First-principles data

When InPbIO6 (P312) is calculated with r²SCAN+rVV10, the energy of formation is -1.18 eV per atom. We ran LDA on Rb₂MgBr₂Cl₂ (I4/mmm) (at the lattice parameters of Cs₂MgBr₂Cl₂) and found that its calculated band gap is 4.13 eV. When Sn₄Ge₂Se₃Te₃ (P2/m) ((001)-plane biaxial strain: -1%) is calculated with r²SCAN, the volume is 27.5 Å³ per atom. When PbSn₃TeSe₃ (Amm2) is calculated with MS-PBEl (remark: doubtful: it includes the strain energy of another functional's geometry), the energy of formation is -0.34 eV per atom.